Computed values

compound & symmetry & case & method & strain-induced change in total energy [meV per atom] & ⟨σ∥⟩ (tension positive) [GPa] \\
\hline
TiWO5 & Pmn2_1 & -1.2% equibiaxial strain in (001) & GGA-PBE & 3.342 & -3.111 \\